DFT results

Within r²SCAN, a (100)-oriented slab of MnP (thickness of about 8 Å, with substitution of the outermost P by As) is found to have a DOS within ~0.2 eV of EF of 0.437 states/eV per atom, a spin polarisation near the Fermi level of -10.87 % and a largest atomic spin magnetic moment of 2.832 μ_B.